Simulation summary

rutile GeO2 [P42/mnm], vacancy of Ge, charge -1, spin 1/2, about Cs symmetry
functional: DFT-HSE06
remark: the state is in doubt
integrated spin density summed over all Ge sites: 0.00 electrons
integrated spin density summed over all O sites: 1.00 electrons